Calculated properties

compound, symmetry, functional, volume [Å³/atom]
RbHgGeF6, I4/mmm, HSE06 hybrid DFT, 38